With DFT-PBEsol, we obtain for NaHgSbSe4 (I-4) a volume of 32.1 Å³ per atom.
With DFT-HSE06, we obtain for ZnCd4SeTe4 (Imm2) a volumetric mass density of 5.615 g cm⁻³, a ⟨d_NN⟩ of 2.746 Å, a lattice parameter a of 4.507 Å, a cell length b of 4.524 Å, a lattice constant c of 32.03 Å and an average Zn-site bond length (4 nearest neighbors) of 2.626 Å.
Calculations on BaCu2Ga (C2/m) with HISS yield a calculated bandgap of 0.00 eV.
Calculations on Cd4Hg2STe5 (P3m1) (under biaxial strain of +2% in the (0001) plane) with TM yield a volume of 33.6 Å³ per atom.
With PET-OMAD-S (machine-learned potential), we obtain for BaMgBiF (P4/nmm) an elastic tensor component C44 of 26.03 GPa, a Poisson's ratio (Voigt–Reuss–Hill average) of 0.229, a polycrystalline longitudinal sound velocity of 3.321 km/s, a speed of sound (shear waves, polycrystal) of 1.970 km/s and a Debye temperature (elastic) of 218.5 K.
Calculations on Sn4SiGe3 (Pmm2) (+6.75% [001]/[100] shear strain) with DFT-r2SCAN yield an electronic density of states near the Fermi level (within about 0.2 eV) of 0.086 states/eV per atom, a strain-induced change in total energy of 15.61 meV/atom and a stress in shear of 2.632 GPa.
Calculations on Na2CdSiSe2Te2 (C2) with PBEsol+D3 yield a directional harmonic mean hole mass ⟨1/m_h*⟩⁻¹ of 0.974 mₑ.
Calculations on AuBO2 (C2/c) with HSE06+D3 (remark: without LO-TO splitting) yield a highest-frequency Γ mode without LO–TO splitting of 1248 cm⁻¹.
Calculations on Cs2KMoBrF5 (I4mm) (under biaxial strain of +3% in the (001) plane) with DFT-PBEsol yield a magnetic moment per atom of 0.30 μB/atom.
With DFT-PBEsol, we obtain for Co4GeSi (P4/mmm) (fixed Pt4GeSi cell) a wavenumber of the lowest-lying optical phonon at the Brillouin zone centre (negative if imaginary) of -53.04 cm⁻¹.
Calculations on Zn5S2SeTe2 (R3m) with DFT-r2SCAN yield a lattice parameter a of 4.061 Å, a lattice constant c of 49.76 Å, a volumetric mass density of 5.083 g cm⁻³ and a ⟨d_NN⟩ of 2.440 Å.
Calculations on Sn2S3Te (Pm) with rVV10 yield an E_form of -0.35 eV per atom.
Calculations on AlPOS3 (P1) with DFT-PBEsol (remark: without LO-TO splitting) yield a highest-frequency Γ mode without LO–TO splitting of 964 cm⁻¹.
Calculations on MgCd4Se2Te3 (R3m) (at 6 GPa) with DFT-r2SCAN yield a wavenumber of the lowest-lying optical phonon at the Brillouin zone centre (negative if imaginary) of 12.13 cm⁻¹.
With OFR2, we obtain for Mn5Fe (P-62m) an electronic density of states near the Fermi level (within about 0.2 eV) of 1.239 states/eV per atom.
Calculations on In2S2Se (Cc) with HISS+SOC yield a calculated smallest direct gap of 2.600 eV, a directional harmonic mean hole mass ⟨1/m_h*⟩⁻¹ of 0.708 mₑ, a G_VRH of 14.15 GPa, a polycrystalline Young's modulus (Hill) of 34.84 GPa, a Poisson's ratio (Voigt–Reuss–Hill average) of 0.231 and a polycrystalline longitudinal sound velocity of 3.025 km/s.
Calculations on CoAlF6 (R-3) with DFT-r2SCAN yield a volumetric mass density of 3.685 g cm⁻³, a ⟨d_NN⟩ of 1.819 Å, a lattice parameter a of 4.921 Å, a lattice constant c of 12.89 Å and an average Co-site bond length (6 nearest neighbors) of 1.911 Å.
Calculations on C15 ZrCo2 (Fd-3m) (under uniaxial strain of -1.6% in the [001] direction) with HISS yield a calculated bandgap of 0.00 eV.
Calculations on Na2ZnGeS3Te (Cm) with SevenNet-0 (machine-learned potential) yield a G_VRH of 9.79 GPa, a polycrystalline Young's modulus (Hill) of 26.43 GPa, a Poisson's ratio (Voigt–Reuss–Hill average) of 0.350, a polycrystalline longitudinal sound velocity of 3.530 km/s, a speed of sound (shear waves, polycrystal) of 1.695 km/s and a Debye temperature (elastic) of 194.4 K.
Calculations on BeCuP (R-3m) with DFT-r2SCAN yield a wavenumber of the lowest-lying optical phonon at the Brillouin zone centre (negative if imaginary) of 84.31 cm⁻¹ and a phonon thermal conductivity κ_ph in the plane normal to c at room temperature of 5.284 W/(m·K).
Calculations on CoIr3Sb4TeSe3 (R3) with vdW-DF (remark: doubtful: it includes the strain energy of another functional's geometry) yield an E_form of -0.10 eV per atom.
With DD-RSH-CAM+SOC, we obtain for Na2HgSiS2Se2 (C2) a calculated bandgap of 2.40 eV.
With rSCAN, we obtain for Ti3SnC (Pm-3m) a volume of 15.1 Å³ per atom.
Calculations on AgCNSe (Pnnm) with DFT-PBEsol yield a volume of 21.8 Å³ per atom.
Calculations on CdZn7S7Se (P3m1) with DFT (LDA) yield a directional harmonic mean hole mass ⟨1/m_h*⟩⁻¹ of 0.405 mₑ.
With DFT-PBEsol, we obtain for Cs2RbSbF6 (Fm-3m) a calculated bandgap of 3.90 eV.
With DFT-r2SCAN, we obtain for CaZrP2 (R-3m) (remark: without LO-TO splitting) a highest-frequency Γ mode without LO–TO splitting of 331 cm⁻¹.
With HISS, we obtain for Ni3Al2Bi (P-6m2) a volume of 15.3 Å³ per atom.
Calculations on LaAuSe2 (Pnnm) (-4.5% biaxial strain in the (010) plane, other dimensions held) with DFT-r2SCAN yield a strain-induced change in total energy of 35.90 meV/atom and a mean in-plane stress σ_∥ (positive = tensile) of -4.902 GPa.
Calculations on Ga3Al2As4Sb (R3m) with DFT-r2SCAN yield an E_form of -0.46 eV per atom.
Calculations on BeMg3SeTe3 (Cm) with DFT-r2SCAN (remark: without LO-TO splitting) yield a highest-frequency Γ mode without LO–TO splitting of 418 cm⁻¹.
With PET-OMat-S (machine-learned potential), we obtain for CuBS2 (I-42d) (under biaxial strain of +2% in the (110) plane) a volume of 14.6 Å³ per atom.